Computed values

formula, symmetry, method, remark, magnetic moment per atom [μB/atom]
AgCo2CrS4, C2/m, DFT (r2SCAN), -, 0.0
Co3NiO3F2, P3m1, r2SCAN+rVV10, -, 0.1
SnNi2Lu6, Immm, DFT (PBE), -, 0.0
dimanganese trioxide, R-3, DFT (r2SCAN), -, 0.0
ScCa3NaS5, Cm, r2SCAN+rVV10, -, 0.0
FeNaH3, Pm-3m, DFT (PBEsol), -, 0.4
Ti2CuKS4, R-3m, DFT (r2SCAN), the magnetic order is undecided, 0.2
PbSbO2I, Cmcm, r2SCAN+rVV10, -, 0.0
sodium barium orthovanadate, P3, r2SCANh, -, 0.0
Na3GaSiO5, Pna21, DFT (r2SCAN), -, 0.0
AIS, R-3m, DFT (PBE), -, 0.0
CrMnKTe2, Cccm, DFT (r2SCAN), -, 0.0
MnNa2O3, C2/m, r2SCAN+U, -, 0.0
cupric phosphate, P-1, DFT (r2SCAN), -, 0.0
Ag3RbBr4, I-42m, DFT (r2SCAN), -, 0.0
V2Fe3O8, R-3m, DFT (r2SCAN), -, 0.9
MgS2, P-42_1m, HSEsol, -, 0.0
IrTaSi, Pnma, DFT (r2SCAN), -, 0.0
Nd3Li6C, I4/mmm, r2SCAN+rVV10, 4f moments left out, 0.0
cesium silver indium chloride double perovskite, -, DFT (r2SCAN), -, 0.0
Cu(OH)F, Cc, DFT (r2SCAN), -, 0.0
NiYSi, P4/nmm, DFT (r2SCAN), -, 0.0
PbHgBa, P6_3/mmc, DFT (r2SCAN), -, 0.0
NiScLiGe, F-43m, DFT (PBE), -, 0.0
Li5Ni2SbO8, C2/m, r2SCAN+U, the magnetic order is undecided, 0.1
TiMnNiO4, Imma, DFT (PBEsol), -, 0.4
Au2Pt3Ca5, P4/mmm, DFT (r2SCAN), -, 0.0
MnO2H, C2/m, DFT (r2SCAN), -, 0.0
Zr2GeSi, P21/m, DFT (PBE), -, 0.0
CsCaBr2Cl, Imma, DFT (PBE), -, 0.0
Pt2MnHf, I4/mmm, DFT (r2SCAN), -, 0.0
IrCsO2, R-3m, r2SCAN+rVV10, -, 0.0